DFT results

Within hybrid DFT (HSE06), S substituting for Mo in an isolated 2H-MoS2 monolayer biaxially compressed by 2% (remark: such values missed their lab check) is found to have a transition level above valence band (-1/-2) of 2.63 eV, a transition level below conduction band (-1/-2) of -0.13 eV and a transition level relative to the vacuum level (-1/-2) of -3.66 eV.

A C atom (in C3H9Si; bonded to 3 H and Si; one of 3 alike) of the adsorbed product of the step O-H* + SiMe3(NMe2) → O-SiMe3* + HNMe2 on Si(100)-(2×1) with one OH and one H coadsorbed on each dimer in a non-alternating arrangement along the row (θ = 0.85 nm⁻²) was studied in r²SCAN+rVV10 (remark: the product may have lower forms), where its bond length C-H equals 1.09 Å, its bond length C-Si equals 1.86 Å and its height above the adsorbate-free surface's top heavy atom equals 2.0 Å.

Within r²SCAN-D4//ωB97X-D3(BJ), the formation of the ClCO⁺/Cl⁻ ion pair in electron collisions with free COCl2 molecules (remark: not checked against measurements) is found to have a thermochemical threshold energy at 0 K of 8.16 eV.

Within B2GP-PLYP-D3(BJ)//ωB97X-D3(BJ), gaseous Ta(O)H2 (name: dihydridooxotantalum) (remark: not checked against measurements) is found to have a vertical ionization energy of 8.40 eV, an adiabatic ionization energy of 8.05 eV and a vertical electron affinity of 0.91 eV.

the reaction CH3NH* → CH3* + NH* on Ni-terminated δ-Ni2Si(100) (axes b < a < c) was studied in r²SCAN+rVV10//rev-vdW-DF2 (remark: not checked against measurements), where its reaction energy (each species adsorbed separately) equals 0.21 eV.

Within hybrid DFT (HSE06), Ta at the Si position in alpha-N4Si3 (Wyckoff position 6c, coordinated by 4 N at an average distance of 1.74 Å) (remark: this method missed its lab check) is found to have a highest stable charge of 1 e.

Within RPBE//rev-vdW-DF2, the reaction SiCl3* → SiCl2* + Cl* on Si-terminated Mo5Si3(110) (remark: not checked against measurements) is found to have a reaction energy (each species adsorbed separately) of -0.80 eV.

Within scalar-relativistic r²SCAN, an isolated pair of neutral Cr and Rb atoms (lowest electronic state found, positive if the Rb end is positive) is found to have a dipole moment (0.6 Å apart) of 2.64 D, a dipole moment (0.7 Å apart) of 2.10 D, a dipole moment (0.8 Å apart) of 0.97 D, a dipole moment (0.9 Å apart) of 0.43 D, a dipole moment (1 Å apart) of 0.28 D and a dipole moment (1.1 Å apart) of -0.32 D.

Within DFT (r2SCAN), a Zn atom (bonded to 4 O at 1.93 to 1.98 Å) in amorphous In-Ga-Zn-O (In:Ga:Zn = 3:1:2) (quenched sample no. 6, free of defects) (remark: such values missed their lab check; a learned potential made the glass; the sign means little, as η is near 1) is found to have a quadrupole coupling C_Q of ⁶⁷Zn of -20.2 MHz and a field-gradient asymmetry η of 0.94.

An O atom (neighbours Ga at 1.86 Å (which has 4 O), Ga at 1.88 Å (4 O), In at 2.08 Å (5 O); 1.87 Å from the defect) at an O vacancy (charge +2; the missing O was bonded to 3 In and 1 Ga; nearest metals Ga at 2.1 Å, In at 2.4 Å, In at 2.6 Å, Ga at 3.2 Å and In at 3.3 Å) in a-In-Ga-O (cation ratio In:Ga = 2:1) was studied in DFT (r2SCAN) (remark: not checked against measurements; a learned potential made the glass; without the cell's charged background, about 0.2 eV higher per unit of positive charge; with the core hole its sign may differ), where its initial-state O 1s binding-energy shift (relative to its element's mean in the defect-free film) equals 0.68 eV and its initial-state O 1s binding-energy shift (relative to the same atom without the defect) equals 0.89 eV.

Within PBE0-D3(BJ)/SMD//B3LYP-D4 with 12 explicit outer waters, the formation of the [SbCl2(OH)2]⁻ anion by H⁺ release from aqueous [SbCl2(OH)(H2O)] (remark: the same calculation in ωB97M-V/SMD missed its lab check; the method's mean absolute error on like measurements is 2.2 log units) is found to have a pKa at 25 °C of 0.9.

The reaction [C4H12NSi]* + Ru(cymene)(chd) → [C4H12NSi]Ru(cymene)* + chd (Ru(cymene)(chd) = (1,3-cyclohexadiene)(p-cymene)ruthenium) at a full inhibitor layer of bis(dimethylamino)dimethylsilane (bound by SiMe2(NMe2)2 + H* → SiC4H12N* + C2H7N; 2.1 per nm²), less one molecule per cell, on amorphous SiO2 with 4.1 OH per nm² (1.45 nm² cell, gas at 10 Pa) was studied in transition-state theory on rev-vdW-DF2//r²SCAN+rVV10 (remark: not checked against measurements; from a constrained structure, not a true saddle; one patch of a glass that a learned potential made; other bonds change too; the reference layer relaxed to a lower form; the separated products may be too high; the slab has a lower form; the true top may be higher; with estimated vibrations), where its log10 of the net rate per site in s⁻¹, ignoring competing reactions (150 °C) equals -25.7, its log10 of the net rate per site in s⁻¹, ignoring competing reactions (250 °C) equals -21.4 and its log10 of the net rate per site in s⁻¹, ignoring competing reactions (350 °C) equals -18.5.

Within DD-PBE0 on HSE06 geometries, Li at the Ga position in gallium nitride GaN (charge 0, spin 1, about Cs symmetry, nucleus: Ga with 4 N at 1.89 to 1.97 Å, 3.86 Å from the atom with the most spin, mean of 2 alike) (remark: the isotropic part lacks core polarization) is found to have an isotropic ⁶⁹Ga hyperfine coupling a of -6.77 MHz and an axial ⁶⁹Ga hyperfine coupling b (A∥ = a + 2b) of 0.23 MHz.

the reaction Mo(C6H6)* → Mo(cyclo[CCHCHCHCHCH])* + H* on Mo(110) was studied in harmonic transition-state theory on r²SCAN+rVV10//rev-vdW-DF2 (remark: the same calculation in rev-vdW-DF2 missed its lab check on barriers), where its log10 of the forward rate constant in s⁻¹ (200 °C) equals 4.6, its log10 of the forward rate constant in s⁻¹ (300 °C) equals 6.2, its log10 of the forward rate constant in s⁻¹ (400 °C) equals 7.3 and its log10 of the backward rate constant in s⁻¹ (300 °C, per site at unit coverages) equals 1.4.

As on N's site in h-BN (P63/mmc) was studied in DD-RSH-CAM (remark: a charge may not be stable), where its highest stable charge equals 2 e.

Within r²SCAN+rVV10, a freestanding (100)-oriented tetragonal HfO2 (P42/nmc) thin film with a thickness of 6 cation layers (clean slab, indexed to a 3.6 × 3.6 × 5.2 Å bulk cell) (remark: not checked against measurements; the film left that phase as it relaxed, and what it became depends on the search; the k-mesh can miss a band edge) is found to have an ionisation energy (mean of both faces) of 5.98 eV, an electron affinity (mean of both faces) of 1.72 eV and a computed band gap (counting any surface states) of 4.25 eV.

Within r²SCAN+rVV10//rev-vdW-DF2, Ti(N(CH3)2)3Cp adsorbed on Si-terminated C49-TiSi2(021) (axes a < c < b) (remark: the same calculation in rev-vdW-DF2 missed its lab check on binding energies) is found to have a harmonic free energy of adsorption at 10 Pa (200 °C) of 0.30 eV, a harmonic free energy of adsorption at 10 Pa (300 °C) of 0.63 eV and a harmonic free energy of adsorption at 10 Pa (400 °C) of 0.96 eV.

Substitutional Sb on the Si site at the (3,1) single Shockley stacking fault on the (0001) plane in hexagonal CSi (P6_3mc) (4H host, Zhdanov sequence running toward the Si-terminated surface, +1 charge state, energy zero at its bulk hexagonal site on the polar SF's lower-energy side) was studied in HSE06 on r²SCAN geometries (VASP) (remark: not checked against measurements; uncertain by about 0.005 eV from the potential step across the fault), where its site energy (0.9 Å from the fault's middle towards the anion face, in cubic stacking) equals 0.057 eV, its site energy (1.6 Å from the fault's middle towards the cation face, in hexagonal stacking) equals 0.079 eV and its site energy (3.5 Å from the fault's middle towards the anion face, in cubic stacking) equals 0.024 eV.

the gas-phase reaction TiCpEt3 → TiCpHEt2 + C2H4 was studied in ωB97M(2)//PBE0-D3(BJ) (remark: not checked against measurements), where its activation enthalpy at 298 K (one step) equals 126.0 kJ/mol.

Cu substituting for one Ru atom 2.3 Å beneath the stepped Ru(10-15) surface was studied in rev-vdW-DF2 (remark: this method missed its lab check on pure metals), where its substitution energy (Cu taken from solid Cu, Ru returned to solid Ru) equals 0.74 eV and its segregation energy (from the like site 3.9 Å deep, negative if this site is favored) equals -0.10 eV.

Within scalar-relativistic r²SCAN, an isolated pair of neutral In atoms (lowest electronic state found, relative to the separate atoms) (remark: not checked against measurements) is found to have an interaction energy (0.35 Å apart) of 9063.1 eV, an interaction energy (0.4 Å apart) of 6277.7 eV, an interaction energy (0.45 Å apart) of 4554.5 eV, an interaction energy (0.5 Å apart) of 3396.1 eV, an interaction energy (0.6 Å apart) of 1934.3 eV and an interaction energy (0.7 Å apart) of 1114.3 eV.

the gas-phase reaction MoO2Br2 + SiH3OH → MoO2(OSiH3)Br + HBr (second reactant: a molecular model of a lone silanol, in its smallest model; surface modeled: silica) was studied in transition-state theory with Eckart tunneling on ωB97M-V//ωB97X-D3(BJ) (remark: not checked against measurements), where its log10 of the reaction probability per collision (100 °C, high-pressure limit) equals -10.6, its log10 of the reaction probability per collision (200 °C, high-pressure limit) equals -9.5, its log10 of the reaction probability per collision (300 °C, high-pressure limit) equals -8.8 and its log10 of the reaction probability per collision (400 °C, high-pressure limit) equals -8.3.

the formation of Me-amd* and O* from CH3NC(CH3)(O)NCH3* on the (111) surface of rhodium (Me-amd: N,N'-dimethylacetamidinate) was studied in rev-vdW-DF2 (remark: not checked against measurements), where its reaction energy (each species adsorbed separately) equals -0.98 eV.

An In atom (bonded to 5 O; 3.23 Å from the defect) at an O vacancy (charge +2; the missing O was bonded to 2 In and 2 Zn; nearest metals In at 2.2 Å, Zn at 2.5 Å, Zn at 2.5 Å, In at 2.7 Å and In at 3.2 Å) in a-In-Zn-O (cation ratio In:Zn = 1:3) was studied in DFT (r2SCAN) (remark: such values missed their lab check, which had only other elements; a learned potential made the glass), where its quadrupole coupling C_Q of ¹¹⁵In equals 106 MHz and its field-gradient asymmetry η equals 0.34.